DFT results

(110)-oriented CuNiPd surface (I4mm, tetragonal), 7.5 Å film
functional: HSE06
remark: doubtful: the cells may be in different spin or electronic states, so their differences needn't come from the stated change
work function: 4.6 eV